Calculated properties

r2SCAN+D3(BJ) run on YSc3AlN5 (space group R3m), C substituting for N (site 1 of 5), 1 in 15 finished: substitution energy E_sub = 4.4 eV
PET-OMat-S (machine-learned potential) run on MnP-type PdSi, Ag-for-Pd substitution (Ag_Pd), sublattice concentration 1/16 finished: substitution energy E_sub = 1.9 eV